LAK on r²SCAN geometries run on BP (space group F-43m) doped with Be to 2.7×10²¹ cm⁻³ (6.25% substitution of B), periodic array of neutral dopants, at the undoped r2SCAN lattice, no spin-orbit coupling (remark: not checked against measurements) finished: band velocity relative to the undoped band's (corrected for the array's band folding, at the Fermi surface) = 0.98, spectral weight kept by the unfolded band (at the Fermi surface) = 80 %, share of the band on Be (at the Fermi surface) = 6.3 %, share of the band on the replaced atom before doping (at the Fermi surface) = 2.7 %
DFT (r2SCAN) run on 3C-SiC (space group F-43m) doped with 3.0×10²¹ cm⁻³ Tl occupying 6.25% of the C sites, periodic array of neutral dopants, at the undoped r2SCAN lattice, no spin-orbit coupling (remark: not checked against measurements) finished: band velocity relative to the undoped band's (corrected for the array's band folding, valence band, at the level that one hole per dopant would reach) = 1, spectral weight kept by the unfolded band (valence band, at the level that one hole per dopant would reach) = 55 %, share of the band on Tl (valence band, at the level that one hole per dopant would reach) = 0.6 %, share of the band on the replaced atom before doping (valence band, at the level that one hole per dopant would reach) = 4.5 %
TASK on r²SCAN geometries run on P-4m2 GaAlAs2 with 3.4×10²⁰ Zn atoms/cm³ occupying 3.12% of the Ga positions, ordered alloy, periodic array of neutral dopants, at the undoped r2SCAN lattice, no spin-orbit coupling (remark: not checked against measurements) finished: band velocity relative to the undoped band's (corrected for the array's band folding, at the Fermi surface) = 0.96, spectral weight kept by the unfolded band (at the Fermi surface) = 92 %, share of the band on Zn (at the Fermi surface) = 2.2 %, share of the band on the replaced atom before doping (at the Fermi surface) = 0.4 %
LAK on r²SCAN geometries run on Sn-doped BAs (F-43m, 5.7×10²⁰ cm⁻³, 1.56% of B sites substituted), periodic array of neutral dopants, at the undoped r2SCAN lattice, no spin-orbit coupling (remark: not checked against measurements) finished: band velocity relative to the undoped band's (corrected for the array's band folding, at the Fermi surface) = 0.99, spectral weight kept by the unfolded band (at the Fermi surface) = 76 %, share of the band on Sn (at the Fermi surface) = 5.6 %, share of the band on the replaced atom before doping (at the Fermi surface) = 0.7 %
LAK on r²SCAN geometries run on B-doped InGaZnO4 (R3m, 6.25% of Zn sites, 7.7×10²⁰ cm⁻³), crystal with Ga and Zn in separate layers, periodic array of neutral dopants, at the undoped r2SCAN lattice, site symmetry m, no spin-orbit coupling (remark: not checked against measurements; another form is close in energy, and other methods may prefer it) finished: band velocity relative to the undoped band's (corrected for the array's band folding, at the Fermi surface) = 0.99, spectral weight kept by the unfolded band (at the Fermi surface) = 97 %, share of the band on B (at the Fermi surface) = 0.2 %, share of the band on the replaced atom before doping (at the Fermi surface) = 0.5 %
TASK on r²SCAN geometries run on GaAlAs2 (P-4m2) with Te on 3.12% of the As sites (6.8×10²⁰ cm⁻³), ordered alloy, periodic array of neutral dopants, at the undoped r2SCAN lattice, no spin-orbit coupling (remark: not checked against measurements) finished: band velocity relative to the undoped band's (corrected for the array's band folding, at the Fermi surface) = 1, spectral weight kept by the unfolded band (at the Fermi surface) = 98 %, share of the band on Te (at the Fermi surface) = 2.9 %, share of the band on the replaced atom before doping (at the Fermi surface) = 1.2 %
HSE06 on r²SCAN geometries run on rutile GeO2:Cl (P42/mnm) with Cl_O on 2.08% of O sites, 1.5×10²¹ cm⁻³, periodic array of neutral dopants, at the undoped r2SCAN lattice, no spin-orbit coupling (remark: not checked against measurements) finished: band velocity relative to the undoped band's (corrected for the array's band folding, at the Fermi surface) = 1.03, spectral weight kept by the unfolded band (at the Fermi surface) = 93 %, share of the band on Cl (at the Fermi surface) = 1.9 %, share of the band on the replaced atom before doping (at the Fermi surface) = 0.9 %
LAK on r²SCAN geometries run on InGaZnO4:Mn (R3m, 11.1% substitution on the Ga site, [Mn] = 1.4×10²¹ cm⁻³), crystal with Ga and Zn in separate layers, periodic array of neutral dopants, at the undoped r2SCAN lattice, no spin-orbit coupling (remark: not checked against measurements) finished: band velocity relative to the undoped band's (corrected for the array's band folding, conduction band, at the level that one electron per dopant would reach) = 0.97, spectral weight kept by the unfolded band (conduction band, at the level that one electron per dopant would reach) = 96 %, share of the band on Mn (conduction band, at the level that one electron per dopant would reach) = 2.3 %, share of the band on the replaced atom before doping (conduction band, at the level that one electron per dopant would reach) = 1.9 %
TASK on r²SCAN geometries run on InAlP2 (P-4m2) with Ge on 6.25% of the Al sites (6.8×10²⁰ cm⁻³), ordered alloy, periodic array of neutral dopants, at the undoped r2SCAN lattice, no spin-orbit coupling (remark: not checked against measurements) finished: band velocity relative to the undoped band's (corrected for the array's band folding, conduction band, at the level that one electron per dopant would reach) = 0.99, spectral weight kept by the unfolded band (conduction band, at the level that one electron per dopant would reach) = 97 %, share of the band on Ge (conduction band, at the level that one electron per dopant would reach) = 5.5 %, share of the band on the replaced atom before doping (conduction band, at the level that one electron per dopant would reach) = 1.0 %
HSE06 on r²SCAN geometries run on 4H-SiC (space group P6₃mc) in which Zn replaces 2.78% of the Si atoms (1.3×10²¹ cm⁻³), periodic array of neutral dopants, site beside 4 C (hexagonal), at the undoped r2SCAN lattice, site symmetry 3m, no spin-orbit coupling (remark: not checked against measurements; another form is close in energy, and other methods may prefer it) finished: band velocity relative to the undoped band's (corrected for the array's band folding, valence band, at the level that one hole per dopant would reach) = 0.89, spectral weight kept by the unfolded band (valence band, at the level that one hole per dopant would reach) = 65 %, share of the band on Zn (valence band, at the level that one hole per dopant would reach) = 4.6 %, share of the band on the replaced atom before doping (valence band, at the level that one hole per dopant would reach) = 0.7 %
DFT (r2SCAN) run on orthorhombic Pmc2₁ MgZnO2 with Zr at 1.3×10²¹ cm⁻³ on 6.25% of Mg sites, ordered alloy, periodic array of neutral dopants, at the undoped r2SCAN lattice, no spin-orbit coupling (remark: not checked against measurements) finished: band velocity relative to the undoped band's (corrected for the array's band folding, at the Fermi surface) = 0.98, spectral weight kept by the unfolded band (at the Fermi surface) = 93 %, share of the band on Zr (at the Fermi surface) = 2.4 %, share of the band on the replaced atom before doping (at the Fermi surface) = 0.5 %
HSE06 on r²SCAN+rVV10 geometries run on 2H-WSe2 (P63/mmc) with Si on 2.08% of the Se sites (6.7×10²⁰ cm⁻³), bulk layered crystal, periodic array of neutral dopants, at the undoped r2SCAN+rVV10 lattice, no spin-orbit coupling (remark: not checked against measurements) finished: band velocity relative to the undoped band's (corrected for the array's band folding, valence band, at the level that one hole per dopant would reach) = 0.79, spectral weight kept by the unfolded band (valence band, at the level that one hole per dopant would reach) = 76 %, share of the band on Si (valence band, at the level that one hole per dopant would reach) = 1.2 %, share of the band on the replaced atom before doping (valence band, at the level that one hole per dopant would reach) = 0.5 %
TASK on r²SCAN geometries run on Sn-doped AlAs (F-43m, 3.4×10²⁰ cm⁻³, 1.56% of Al sites substituted), periodic array of neutral dopants, at the undoped r2SCAN lattice, no spin-orbit coupling (remark: not checked against measurements; dopant states pin the Fermi level, so the carrier count is an estimate) finished: band velocity relative to the undoped band's (corrected for the array's band folding, conduction band, at the level that 0.5 electrons per dopant would reach) = 0.96, spectral weight kept by the unfolded band (conduction band, at the level that 0.5 electrons per dopant would reach) = 87 %, share of the band on Sn (conduction band, at the level that 0.5 electrons per dopant would reach) = 8.7 %, share of the band on the replaced atom before doping (conduction band, at the level that 0.5 electrons per dopant would reach) = 0.8 %
LAK on r²SCAN geometries run on germanium-doped TiO2 in the anatase (I41/amd) structure (Ge on 1.56% of Ti sites, 4.6×10²⁰ Ge atoms per cm³), periodic array of neutral dopants, at the undoped r2SCAN lattice, no spin-orbit coupling (remark: not checked against measurements) finished: band velocity relative to the undoped band's (corrected for the array's band folding, conduction band, at the level that one electron per dopant would reach) = 0.98, spectral weight kept by the unfolded band (conduction band, at the level that one electron per dopant would reach) = 97 %, share of the band on Ge (conduction band, at the level that one electron per dopant would reach) = 0.0 %, share of the band on the replaced atom before doping (conduction band, at the level that one electron per dopant would reach) = 1.5 %
TASK on r²SCAN geometries run on crystalline silicon (Fd-3m) doped to 1.5×10²¹ cm⁻³ with substitutional beryllium (3.12 atomic percent), periodic array of neutral dopants, at the undoped r2SCAN lattice, no spin-orbit coupling (remark: not checked against measurements) finished: band velocity relative to the undoped band's (corrected for the array's band folding, at the Fermi surface) = 0.98, spectral weight kept by the unfolded band (at the Fermi surface) = 75 %, share of the band on Be (at the Fermi surface) = 4.7 %, share of the band on the replaced atom before doping (at the Fermi surface) = 3.1 %
TASK on r²SCAN geometries run on P-4m2 Si3Ge with 3.8×10²⁰ Pb atoms/cm³ occupying 1.04% of the Si positions, ordered alloy, periodic array of neutral dopants, site beside 2 Si and 2 Ge, at the undoped r2SCAN lattice, site symmetry mm2, no spin-orbit coupling (remark: not checked against measurements; another form is close in energy, and other methods may prefer it) finished: band velocity relative to the undoped band's (corrected for the array's band folding, conduction band, at the level that one electron per dopant would reach) = 0.99, spectral weight kept by the unfolded band (conduction band, at the level that one electron per dopant would reach) = 98 %, share of the band on Pb (conduction band, at the level that one electron per dopant would reach) = 0.7 %, share of the band on the replaced atom before doping (conduction band, at the level that one electron per dopant would reach) = 0.7 %
LAK on r²SCAN geometries run on orthorhombic Pmc2₁ MgZnO2 with Ga at 1.3×10²¹ cm⁻³ on 6.25% of Mg sites, ordered alloy, periodic array of neutral dopants, at the undoped r2SCAN lattice, no spin-orbit coupling (remark: not checked against measurements) finished: band velocity relative to the undoped band's (corrected for the array's band folding, at the Fermi surface) = 0.99, spectral weight kept by the unfolded band (at the Fermi surface) = 94 %, share of the band on Ga (at the Fermi surface) = 4.7 %, share of the band on the replaced atom before doping (at the Fermi surface) = 0.6 %
LAK on r²SCAN geometries run on heavily Y-doped In2O3 (Ia-3) with 1.56% substitution on the In sublattice (4.8×10²⁰ cm⁻³), periodic array of neutral dopants, site beside 6 O, at the undoped r2SCAN lattice, site symmetry 2, no spin-orbit coupling (remark: not checked against measurements; another form is close in energy, and other methods may prefer it) finished: band velocity relative to the undoped band's (corrected for the array's band folding, conduction band, at the level that one electron per dopant would reach) = 0.99, spectral weight kept by the unfolded band (conduction band, at the level that one electron per dopant would reach) = 98 %, share of the band on Y (conduction band, at the level that one electron per dopant would reach) = 0.3 %, share of the band on the replaced atom before doping (conduction band, at the level that one electron per dopant would reach) = 0.9 %
TASK on r²SCAN geometries run on 4H-SiC (P63mc) with Pb on 2.78% of the C sites (1.3×10²¹ cm⁻³), periodic array of neutral dopants, site beside 4 Si (hexagonal), at the undoped r2SCAN lattice, site symmetry 3m, no spin-orbit coupling (remark: not checked against measurements; another form is close in energy, and other methods may prefer it) finished: band velocity relative to the undoped band's (corrected for the array's band folding, conduction band, at the level that one electron per dopant would reach) = 0.96, spectral weight kept by the unfolded band (conduction band, at the level that one electron per dopant would reach) = 71 %, share of the band on Pb (conduction band, at the level that one electron per dopant would reach) = 5.2 %, share of the band on the replaced atom before doping (conduction band, at the level that one electron per dopant would reach) = 0.7 %
HSE06 on r²SCAN geometries run on GaSb (F-43m) with Se on 6.25% of the Sb sites (1.1×10²¹ cm⁻³), periodic array of neutral dopants, at the undoped r2SCAN+rVV10 lattice, no spin-orbit coupling (remark: not checked against measurements; the mass is rough, as the band is strongly mixed) finished: band velocity relative to the undoped band's (corrected for the array's band folding, at the Fermi surface) = 0.93
DFT (r2SCAN) run on wurtzite CdS (P63mc) with Cl on 2.78% of the S sites (5.5×10²⁰ cm⁻³), periodic array of neutral dopants, at the undoped r2SCAN+rVV10 lattice, no spin-orbit coupling (remark: not checked against measurements) finished: band velocity relative to the undoped band's (corrected for the array's band folding, at the Fermi surface) = 0.99, spectral weight kept by the unfolded band (at the Fermi surface) = 98 %, share of the band on Cl (at the Fermi surface) = 1.5 %, share of the band on the replaced atom before doping (at the Fermi surface) = 1.5 %
TASK on r²SCAN geometries run on GaP (space group F-43m) doped with Te to 1.5×10²¹ cm⁻³ (6.25% substitution of P), periodic array of neutral dopants, at the undoped r2SCAN lattice, no spin-orbit coupling (remark: not checked against measurements) finished: band velocity relative to the undoped band's (corrected for the array's band folding, at the Fermi surface) = 1.02, spectral weight kept by the unfolded band (at the Fermi surface) = 93 %, share of the band on Te (at the Fermi surface) = 3.2 %, share of the band on the replaced atom before doping (at the Fermi surface) = 2.5 %
TASK on r²SCAN geometries run on V-doped SiGe (F-43m, 3.7×10²⁰ cm⁻³, 1.56% of Ge sites substituted), ordered alloy, periodic array of neutral dopants, at the undoped r2SCAN lattice, no spin-orbit coupling (remark: not checked against measurements) finished: band velocity relative to the undoped band's (corrected for the array's band folding, at the Fermi surface) = 0.78, spectral weight kept by the unfolded band (at the Fermi surface) = 79 %, share of the band on V (at the Fermi surface) = 12 %, share of the band on the replaced atom before doping (at the Fermi surface) = 1.0 %
HSE06 on r²SCAN geometries run on BN in the cubic F-43m structure with 6.25% of the N atoms replaced by S (5.3×10²¹ cm⁻³), periodic array of neutral dopants, at the undoped r2SCAN lattice, no spin-orbit coupling (remark: not checked against measurements) finished: band velocity relative to the undoped band's (corrected for the array's band folding, at the Fermi surface) = 0.98, spectral weight kept by the unfolded band (at the Fermi surface) = 92 %, share of the band on S (at the Fermi surface) = 13 %, share of the band on the replaced atom before doping (at the Fermi surface) = 2.2 %
LAK on r²SCAN geometries run on N-doped CdTe (F-43m, 2.3×10²⁰ cm⁻³, 1.56% of Te sites substituted), periodic array of neutral dopants, at the undoped r2SCAN+rVV10 lattice, no spin-orbit coupling (remark: not checked against measurements) finished: band velocity relative to the undoped band's (corrected for the array's band folding, at the Fermi surface) = 0.96, spectral weight kept by the unfolded band (at the Fermi surface) = 97 %, share of the band on N (at the Fermi surface) = 1.4 %, share of the band on the replaced atom before doping (at the Fermi surface) = 1.3 %
HSE06 on r²SCAN geometries run on Cl-doped CdTe (F-43m, 4.5×10²⁰ cm⁻³, 3.12% of Te sites substituted), periodic array of neutral dopants, at the undoped r2SCAN+rVV10 lattice, no spin-orbit coupling (remark: not checked against measurements) finished: band velocity relative to the undoped band's (corrected for the array's band folding, at the Fermi surface) = 0.96, spectral weight kept by the unfolded band (at the Fermi surface) = 78 %, share of the band on Cl (at the Fermi surface) = 3.2 %, share of the band on the replaced atom before doping (at the Fermi surface) = 1.7 %